With DFT (PBEsol), we obtain for a neutral Si-on-Sn antisite in SnSiO4 (Cmmm) (under -1.5% of biaxial strain in the (010) plane ({110} on the underlying tetragonal axes), 24-atom cell) a mean outward relaxation of the nearest neighbours around the defect of -0.160 angstrom and a max. displacement of host atoms of 0.228 angstrom. Calculations on a neutral O vacancy (site 4 of 6) in Ga3AlO6 (Cm) (30-atom cell) with DFT (PBE) yield a mean outward relaxation of the nearest neighbours around the defect of -0.025 angstrom and a max. displacement of host atoms of 0.352 angstrom.